Formula; System; Functional; Remark; Result
breaking of the Si-O bond in a cluster model of SiO2, Si(OH)3-OSiH3, on reaction with H2SO4 in the aqueous phase; extra explicit H2O: 3, etchant: 1 mol/L, preassociated, mechanism: associative; PBE0-D3(BJ)/SMD//B3LYP-D4; "this method missed its lab check; the change with temperature is unreliable"; "log10 of the Eyring rate per bond in s⁻¹ (80 °C, 1 mol/L of preassociated etchant) 1.0; log10 of the Eyring rate per bond in s⁻¹ (160 °C, 1 mol/L of preassociated etchant) 1.3"
attack by H2O2, with retention of its O–O bond, that ruptures the Zr–O bond of a ZrF3-OZr(OH)3 cluster representing ZrO2 in aqueous medium; 3 added explicit waters, c(etchant) = 1 mol/L, via initial addition of the new group to the metal; r²SCAN-D4/SMD//B3LYP-D4; "this method missed its lab check; the change with temperature is unreliable; the metal has fewer neighbors than in many solids, so may react far more easily than its film; the metal may hold too few waters; ωB97M-V's barriers on metals are below measured ones; forms with a further bridge, which can be much lower, were left out"; log10 of the Eyring rate per bond in s⁻¹ (80 °C, 1 mol/L of etchant) 6.1
the aqueous cleavage of the Si-O bond of Si(OH)3-OB(OH)3⁻ (a cluster model of borosilicate glass) by F⁻; 3 further explicit waters, etchant at 1 mol/L, associative path; PBE0-D3(BJ)/SMD//B3LYP-D4; "this method missed its lab check; the change with temperature is unreliable; continuum solvation is poor at so high a charge"; log10 of the Eyring rate per bond in s⁻¹ (80 °C, 1 mol/L of etchant) -1.3
aqueous SiH(OH)-Si + H2O reaction (Si–Si cleavage, (100)-like edge of the H-capped Si10 cage); +3 explicit H2O, pure H2O, direct, no adduct; PBE0-D3(BJ)/SMD//B3LYP-D4; "this method missed its lab check; the change with temperature is unreliable"; "log10 of the Eyring rate per bond in s⁻¹ (80 °C, in pure water) 0.4; log10 of the Eyring rate per bond in s⁻¹ (160 °C, in pure water) 1.1"
SiH2(SiH3)-SiH3 + HF2⁻ + NH4⁺ (aqueous Si–Si cleavage, Si cluster model); extra explicit H2O: 3, etchant: 1 mol/L, preassociated, mechanism: associative; LC-ωPBE-D3(BJ)/SMD//B3LYP-D4; "this method missed its lab check; the change with temperature is unreliable"; log10 of the Eyring rate per bond in s⁻¹ (80 °C, 1 mol/L of preassociated etchant) -5.3
splitting of the germanium–hydrogen bond of Ge(SiH3)(OH)2–H (a cluster mimicking SiGe) by HF dissolved in water; adduct-free direct pathway, 1 M etchant, 3 added explicit waters; PBE0-D3(BJ)/SMD//B3LYP-D4; "this method missed its lab check; the change with temperature is unreliable; a lower path may exist; ωB97M-V's barriers for Ge and SiGe are far above those from measured etch rates"; log10 of the Eyring rate per bond in s⁻¹ (80 °C, 1 mol/L of etchant) -4.3
the aqueous cleavage of the Si-Si bond of Si(OH)3-SiH3 (a cluster model of silicon) by HF with acetic acid; 3 further explicit waters, etchant at 1 mol/L, its parts already together, associative path; LC-ωPBE-D3(BJ)/SMD//B3LYP-D4; "this method missed its lab check; the change with temperature is unreliable"; log10 of the Eyring rate per bond in s⁻¹ (80 °C, 1 mol/L of preassociated etchant) -1.6
Ge–Si bond oxidation by aqueous HO2⁻ in the Ge(OSiH3)2(SiH3)-SiH3 cluster model of native-oxide-covered SiGe; 3 extra explicit H2O, [etchant] = 1 M, multistep oxidation pathway; LC-ωPBE-D3(BJ)/SMD//B3LYP-D4; "this method missed its lab check; the change with temperature is unreliable; ωB97M-V's barriers for Ge and SiGe are far above those from measured etch rates"; log10 of the Eyring rate per bond in s⁻¹ (80 °C, 1 mol/L of etchant) 4.3
scission of the Si-N bond of SiF3-N(SiH3)2 (a Si3N4 model cluster) by NH2O⁻ in aqueous solution; 3 extra explicit H2O, [etchant] = 1 M, associative pathway; r²SCAN-D4/SMD//B3LYP-D4; "this method missed its lab check; the change with temperature is unreliable; rough, as its top isn't a saddle; ωB97M-V's Si-N barriers are far below those from measured etch rates"; log10 of the Eyring rate per bond in s⁻¹ (80 °C, 1 mol/L of etchant) -30.0
Si(OSiH3)(OH)2-Cl + HF2⁻ (aqueous Si–Cl cleavage, cluster model of residual Cl in SiO2); 3 extra explicit H2O, [etchant] = 1 M, associative pathway; LC-ωPBE-D3(BJ)/SMD//B3LYP-D4; "this method missed its lab check; the change with temperature is unreliable"; log10 of the Eyring rate per bond in s⁻¹ (80 °C, 1 mol/L of etchant) 5.9
aqueous cleavage of the Zn-O bond of Zn(OH)(H2O)2-OGa(OH)2(H2O) (a cluster model of an oxide of In, Ga, Zn or Sn, such as IGZO or ITO) by oxalic acid; 3 added explicit waters, c(etchant) = 1 mol/L, via initial addition of the new group to the metal; ωB97M-V/C-PCM//B3LYP-D4; "this method missed its lab check; the change with temperature is unreliable; the metal has fewer neighbors than in many solids, so may react far more easily than its film; the metal may hold too few waters; ωB97M-V's barriers on metals are below measured ones; forms with a further bridge, which can be much lower, were left out"; log10 of the Eyring rate per bond in s⁻¹ (80 °C, 1 mol/L of etchant) 9.0
aqueous Ga(OH)2(H2O)-PH2 + OH⁻ reaction (Ga–P cleavage, GaP cluster model); no further explicit waters, etchant at 1 mol/L, hydrolysis; PBE0-D3(BJ)/SMD//B3LYP-D4; "this method missed its lab check; the change with temperature is unreliable; the metal has fewer neighbors than in many solids, so may react far more easily than its film; the metal may hold too few waters; with so few waters the separated reactants lie too high, so the etchant seems too reactive; ωB97M-V's barriers on metals are below measured ones"; log10 of the Eyring rate per bond in s⁻¹ (80 °C, 1 mol/L of etchant) -1.4
the aqueous oxidation of the Si-Si bond of SiH2(OH)-Si(SiH3)(GeH3)2 (a cluster model of SiGe) by HO2⁻; 3 further explicit waters, etchant at 1 mol/L, multistep oxidation; PBE0-D3(BJ)/SMD//B3LYP-D4; "this method missed its lab check; the change with temperature is unreliable"; log10 of the Eyring rate per bond in s⁻¹ (80 °C, 1 mol/L of etchant) 7.4
Si–Si bond rupture in aqueous medium with F⁻ as the etching species (silicon represented by the cluster Si(OH)3–SiH3); 2 extra explicit H2O, [etchant] = 1 M, associative pathway; r²SCAN-D4/SMD//B3LYP-D4; "this method missed its lab check; the change with temperature is unreliable; B3LYP-D4 and ωB97M-V disagree, so the saddle may be misplaced"; log10 of the Eyring rate per bond in s⁻¹ (80 °C, 1 mol/L of etchant) 6.3
scission of the Si-N bond of Si(NH2)3-NHSiH3 (a Si3N4 model cluster) by H2F3⁻ in aqueous solution; 3 extra explicit H2O, [etchant] = 1 M, associative pathway; r²SCAN-D4/SMD//B3LYP-D4; "this method missed its lab check; the change with temperature is unreliable; probably overstates the barrier, as another protonated group would leave first; ωB97M-V's Si-N barriers are far below those from measured etch rates"; log10 of the Eyring rate per bond in s⁻¹ (80 °C, 1 mol/L of etchant) 7.8
hydrolysis of the Si–O bond in Si(OH)3-OTi(OH)3 (titanium silicate cluster model) by water in aqueous solution; associative pathway in pure water, 3 extra explicit H2O; ωB97M-V/C-PCM//B3LYP-D4; "this method missed its lab check; the change with temperature is unreliable; the metal has fewer neighbors than in many solids, so may react far more easily than its film; the metal may hold too few waters; forms with a further bridge, which can be much lower, were left out"; "log10 of the Eyring rate per bond in s⁻¹ (80 °C, in pure water) 1.1; log10 of the Eyring rate per bond in s⁻¹ (160 °C, in pure water) 1.4"
the aqueous cleavage of the Si-O bond of Si(CH3)3-OSi(OH)3 (a cluster model of a silylated oxide or low-k film) by H2SO4; 3 further explicit waters, etchant at 1 mol/L, its parts already together, direct path with no adduct; PBE0-D3(BJ)/SMD//B3LYP-D4; "this method missed its lab check; the change with temperature is unreliable"; "log10 of the Eyring rate per bond in s⁻¹ (80 °C, 1 mol/L of preassociated etchant) -4.3; log10 of the Eyring rate per bond in s⁻¹ (160 °C, 1 mol/L of preassociated etchant) -2.9"
oxidation of the Ge–H bond in the Ge cluster model GeH(GeH3)2-H by peracetic acid in aqueous solution; single-step oxidation in 1 M etchant, 3 extra water molecules treated explicitly; PBE0-D3(BJ)/SMD//B3LYP-D4; "this method missed its lab check; the change with temperature is unreliable; B3LYP-D4 and ωB97M-V disagree, so the saddle may be misplaced; ωB97M-V's barriers for Ge and SiGe are far above those from measured etch rates"; log10 of the Eyring rate per bond in s⁻¹ (80 °C, 1 mol/L of etchant) -2.7
H3O⁺-assisted Ga–P bond oxidation by H2O2 in aqueous solution for the Ga(OH)2(H2O)-PH2 cluster model of GaP; +3 explicit H2O, [preassociated etchant] = 1 M, stepwise oxidation; LC-ωPBE-D3(BJ)/SMD//B3LYP-D4; "this method missed its lab check; the change with temperature is unreliable; the metal has fewer neighbors than in many solids, so may react far more easily than its film; the metal may hold too few waters; ωB97M-V's barriers on metals are below measured ones"; log10 of the Eyring rate per bond in s⁻¹ (80 °C, 1 mol/L of preassociated etchant) -6.1
the aqueous cleavage of the Si-B bond of SiH2(OH)-BH3⁻ (a cluster model of boron-doped silicon) by OH⁻; 3 further explicit waters, etchant at 1 mol/L, direct path with no adduct; LC-ωPBE-D3(BJ)/SMD//B3LYP-D4; "this method missed its lab check; the change with temperature is unreliable; continuum solvation is poor at so high a charge"; log10 of the Eyring rate per bond in s⁻¹ (80 °C, 1 mol/L of etchant) -12.4
the aqueous cleavage of the Si-O bond of Si(OH)3-OSiH3 (a cluster model of SiO2) by water (helped by HF); 3 further explicit waters, etchant at 1 mol/L, associative path; LC-ωPBE-D3(BJ)/SMD//B3LYP-D4; "this method missed its lab check; the change with temperature is unreliable"; log10 of the Eyring rate per bond in s⁻¹ (80 °C, 1 mol/L of etchant) -2.0
aqueous Si-N bond scission in SiF3-NHSiH3 (a cluster representing silicon nitride) by HF in the presence of H3O⁺; extra explicit H2O: 3, etchant: 1 mol/L, preassociated, mechanism: associative; PBE0-D3(BJ)/SMD//B3LYP-D4; "this method missed its lab check; the change with temperature is unreliable; rough, as its top isn't a saddle; ωB97M-V's Si-N barriers are far below those from measured etch rates"; log10 of the Eyring rate per bond in s⁻¹ (80 °C, 1 mol/L of preassociated etchant) 5.2
wet-etch step in which aqueous F⁻ with NH4⁺ cleaves the Si-Si bond of Si(OH)3-SiH3 (cluster model of Si); extra explicit H2O: 3, etchant: 1 mol/L, preassociated, mechanism: associative; PBE0-D3(BJ)/SMD//B3LYP-D4; "this method missed its lab check; the change with temperature is unreliable"; log10 of the Eyring rate per bond in s⁻¹ (80 °C, 1 mol/L of preassociated etchant) 3.0
aqueous PO(OH)2-OSi(OH)3 + HF2⁻ reaction (P–O cleavage, cluster model of phosphosilicate glass); 3 extra explicit H2O, [etchant] = 1 M, associative pathway; PBE0-D3(BJ)/SMD//B3LYP-D4; "this method missed its lab check; the change with temperature is unreliable"; log10 of the Eyring rate per bond in s⁻¹ (80 °C, 1 mol/L of etchant) -4.1